Simulation summary

## H + Ag system (two neutral atoms in free space), lowest-lying state found, rV(r)/(Z_1Z_2) in atomic units
scalar-relativistic r²SCAN results
remark: not checked against measurements
screening function at r = 0.25 Å: 0.228
screening function at r = 0.3 Å: 0.186
screening function at r = 0.35 Å: 0.151
screening function at r = 0.4 Å: 0.122
screening function at r = 0.45 Å: 0.0976
screening function at r = 0.5 Å: 0.0780

## elementary step CH₂CH(CH)O* + O* → CHCH(CH)O* + OH* on Ir(211)
rev-vdW-DF2 results
remark: not checked against measurements
reaction energy with each species adsorbed separately: -0.12 eV

## He + Na system (two neutral atoms in free space), pair energy minus the sum of the isolated-atom energies, lowest state found
scalar-relativistic r²SCAN results
remark: not checked against measurements
interaction energy at a separation of 0.25 Å: 360.1 eV
interaction energy at a separation of 0.3 Å: 243.4 eV
interaction energy at a separation of 0.35 Å: 173.6 eV
interaction energy at a separation of 0.4 Å: 130.1 eV
interaction energy at a separation of 0.45 Å: 101.8 eV
interaction energy at a separation of 0.5 Å: 82.29 eV

## the reaction dmbd* → CH3C(CH)C(CH2)CH3* + H* on Ru(10-15), dmbd: 2,3-dimethylbutadiene
harmonic transition-state theory on RPBE//rev-vdW-DF2 results
log10 k_f(200 °C) in s⁻¹: 5.3
log10 k_f(300 °C) in s⁻¹: 6.7
log10 k_f(400 °C) in s⁻¹: 7.7
log10 of the reverse rate constant in s⁻¹ at 300 °C, per site at unit coverages: 9.4
log10 of the reaction probability per gas-surface collision at 300 °C: 0.0